Simulation summary

Crystal	Symmetry	Case	Method	Remark	Work function [eV]
PdNi5(11-20)	P-6m2, hexagonal	5.1 Å thin film	vdW-DF-C09	-	4.5
TiTaMn(110)	I4mm, tetragonal	10.7 Å thin film	r²SCAN	-	4.5
MgNbCo2(110)	Fm-3m, cubic	4.2 Å thin film	HSE06	-	4.1
Pb6S5	C2/m	(110) surface, 11.8 Å film	N12	-	2.8
CoPdNi2(110)	P4/mmm, tetragonal	7.3 Å thin film	r²SCAN	-	4.7
HfZr2Rh2NiAl3	Amm2	(010) surface, 6.1 Å film	vdW-DF3-opt1	-	3.9
TaV2Si6	C222	(001) surface, 19.2 Å film	HSE06	-	4.3
Mg5Y(101)	P4/mmm, tetragonal	16.7 Å thin film	r²SCAN	-	3.6
HfSbS4	C2/m, monoclinic	ultrathin sheet, 1 monolayer	mTASK	doubtful	5.7
CrRu2(100)	Pnma, orthorhombic	5.1 Å thin film	LDA	-	4.7
Pt3Ag2(110)	I4/mmm, tetragonal	7.8 Å thin film	GGA-PBEsol	-	5.1
WMo3(110)	Fm-3m, cubic	8.9 Å thin film	r²SCAN	-	4.7
CrMnSe4	-	neutral point defect Mn_Cr in a sheet, 36-atom host supercell	GGA-PBEsol	-	5.3
HfTi2C2N(110)	I4mm, tetragonal	6.6 Å thin film	HSE03+SOC	-	3.5
PbSn5Te6	C2/m	(010) surface, 6.7 Å film	r²SCAN	-	4.5
Sc5Bi(010)	Cmmm, orthorhombic	7.0 Å thin film	WC	-	2.8
Fe6PtPdNi2(110)	P4mm, tetragonal	7.5 Å thin film	AM05	-	4.3
Nb3Ru4Al(110)	P4/mmm, tetragonal	4.3 Å thin film	r2SCAN+SOC	-	4.5
CaLaZnIn	F-43m	(110) surface, 8.0 Å film	r²SCAN	-	3.4
Ti5V7(10-10)	P-3m1, trigonal	12.9 Å thin film	GGA-PBEsol	-	4.1
ZrIr2Zn	Fm-3m	(110) surface, 8.9 Å film	rev-vdW-DF2	-	4.6
CuFeSb	-	thin (11-20)-oriented layer, ~8 Å thick, outermost Cu replaced by Ag	r²SCAN	doubtful	4.4
Ti2Ni2GeSi(010)	Pmc21, orthorhombic	14.0 Å thin film	HISS	-	3.9
Pd4NiIn5(101)	P4/mmm, tetragonal	12.6 Å thin film	r²SCAN	-	4.4